## wurtzite Zn0.67Mg0.33O with Sn on 4.17% of the cation sites and compensating vacancies on 4.17% of the cation sites, stress-free, one quasi-random Zn28Mg16Sn2O48 cell, uniform polarization reversal through the layered hexagonal structure
r2SCAN+rVV10 results
remark: not checked against measurements
polarization switching barrier: 16.3 meV per formula unit
energy of the switched state relative to the initial state, with the dopant sites unchanged: -2.0 meV per formula unit
P_s = ΔP/2 along the c axis: 67.4 μC/cm2

## the aqueous cleavage of the Sn-O bond of Sn(OH)3-OIn(OH)2(H2O) (a cluster model of an oxide of In, Ga, Zn or Sn, such as IGZO or ITO) by HCl, 3 further explicit waters, etchant at 1 mol/L, its parts already together, a path on which the metal first binds the new group
LC-ωPBE-D3(BJ)/SMD//B3LYP-D4 results
remark: this method missed its lab check; the metal has fewer neighbors than in many solids, so may react far more easily than its film; the metal may hold too few waters; ωB97M-V's barriers on metals are below measured ones; forms with a further bridge, which can be much lower, were left out
effective activation Gibbs energy at 25 °C (maximum rise above the lowest preceding minimum, reactants included): 51.1 kJ/mol
log10(k_Eyring/s⁻¹) per bond at 25 °C with 1 mol/L pre-associated etchant: 3.8

## pristine Mo(110) slab, band of the C-O stretch of O bonded to C and two Mo (the 2nd highest in wavenumber of 3 such; one mode per cell) at the reacting site after the step Ru(dmbd)(CO)3 → Ru(dmbd)(CO)2* + CO* (dmbd = 2,3-dimethylbutadiene), cell area 1.1 nm²
r2SCAN+rVV10 results
remark: such values missed their lab check in r2SCAN+rVV10; the product may have lower forms
harmonic frequency: 1153 cm-1
vibrational wavenumber in the harmonic approximation with hydrogen exchanged for deuterium: 1153 cm-1

## a single Ag adatom on bare anatase TiO2(101)
transition-state theory on rev-vdW-DF2 with r2SCAN+rVV10's prefactor results
remark: the same calculation in r2SCAN+rVV10 missed its lab check on barriers
hopping rate per path in the easiest direction at 25 °C: 340 s⁻¹
hopping rate per path in the easiest direction at 100 °C: 43000 s⁻¹
hopping rate per path in the easiest direction at 250 °C: 1e+07 s⁻¹
hopping rate per path in the easiest direction at 400 °C: 2.2e+08 s⁻¹

## polar orthorhombic Hf₀.₅Zr₀.₅O₂ (space group 29) with a cation-site Sn fraction of 6.25%, (111)-oriented film at -2% biaxial strain, single Hf₁₅Zr₁₅Sn₂O₆₄ special quasirandom structure
DFT-PBEsol results
remark: not checked against measurements
direction-averaged clamped-strain static permittivity: 22.6
ε_zz^S (static, z along the film normal): 23.9
orientationally averaged ε_∞: 5.33
static dielectric constant along the long a axis at fixed strain: 19.9
ε_22^S (static): 24.2
static dielectric tensor component ε_33 at fixed strain, with 3 along the polar axis c: 23.8

## reaction Ru(acac)2(CO)2* → Ru(acac)2(CO)* + CO* on Ru(10-11), acac: acetylacetonate
harmonic transition-state theory on optB88-vdW//rev-vdW-DF2 results
remark: the same calculation in rev-vdW-DF2 missed its lab check on barriers
log10 of the forward rate coefficient in s⁻¹ at 200 °C: 12.1
log10 of the forward rate coefficient in s⁻¹ at 300 °C: 12.3
log10 of the forward rate coefficient in s⁻¹ at 400 °C: 12.5
log10 of the site-normalized backward rate constant in s⁻¹ at unit coverages, 300 °C: 4.0
reactive sticking coefficient at 300 °C (log10): 0.0

## breaking of the Cd-Te bond in a cluster model of CdTe, Cd(OH)(H₂O)₂-TeH, on reaction with H₃PO₄ in the aqueous phase, pathway with the entering group first bound to the metal, at 1 M etchant with 3 more explicit waters
PBE0-D3(BJ)/SMD//B3LYP-D4 results
remark: this method missed its lab check; the change with temperature is unreliable; the metal has fewer neighbors than in many solids, so may react far more easily than its film; the metal may hold too few waters; ωB97M-V's barriers on metals are below measured ones
log10 of the pseudo-first-order Eyring rate constant per bond in s⁻¹ at 80 °C and 1 mol/L etchant: 2.8
log10 of the pseudo-first-order Eyring rate constant per bond in s⁻¹ at 160 °C and 1 mol/L etchant: 5.1

## 4H-SiC(0001) with a full H monolayer on the surface Si atoms, after 9.2 nm⁻² of the H have been replaced by Br, removal of one surface atom as SiBr4(g), 0.98 nm² surface cell
RPBE//r2SCAN+rVV10 results
remark: not checked against measurements; a rebuilt layer, which a real surface needn't reach; an upper bound; on the hexagonally stacked one of this polytype's two terraces
lowest removal energy found among the sites, with any ligands supplied by the surface: 0.99 eV

## the gas-phase insertion BBr3 + SiF2 → BBr2SiBrF2
CCSD(T)//ωB97X-D3(BJ) results
ΔH of reaction at 298 K: -149.0 kJ/mol

## AlCu₃ in Pmmn, unsupported nanowire of diameter 0.77 nm with its axis along [010], made, a shorter than b, 20 atoms per repeat, as Al₅Cu₁₅
PBEsol on rescaled r2SCAN geometries results
remark: not checked against measurements
energy per atom relative to the bulk crystal at 0 K: 0.726 eV/atom
(E − E_bulk)/A at 0 K (A the nominal surface area): 1.87 J/m²

## gaseous IrCl2Br2, name: dibromodichloroiridium
G0W0@ωB97X-D3(BJ)//ωB97X-D3(BJ) results
remark: not checked against measurements; a ground state's spin is unsure
BE of occupied level 19 (levels counted from the highest, degeneracies grouped): 14.8 eV
BE of occupied level 20 (levels counted from the highest, degeneracies grouped): 15.2 eV
BE of occupied level 21 (levels counted from the highest, degeneracies grouped): 24.7 eV
BE of occupied level 22 (levels counted from the highest, degeneracies grouped): 24.9 eV
BE of occupied level 23 (levels counted from the highest, degeneracies grouped): 25.4 eV

## amorphous phase of In-Ga-Zn-O with 3:1:1 cation stoichiometry, In atom (bonded to 4 O and 1 H; to 5 O without the defect; 1.80 Å from the defect) at an O vacancy with one H 2.1 Å away (charge -1; as H on metal; the missing O was bonded to 1 In and 3 Zn; the metals nearest to the vacant site are Zn at 1.6 Å, Zn at 1.9 Å, In at 2.0 Å, Zn at 2.7 Å and Zn at 3.3 Å)
DFT-r2SCAN results
remark: such values missed their lab check, which had only other elements; a learned potential made the glass; it may ionize in a larger cell; metals trap two of the electrons, and in HSE06 such forms are almost never as stable as charge +1
C_Q(¹¹⁵In): -289 MHz
quadrupolar asymmetry parameter η_Q: 0.12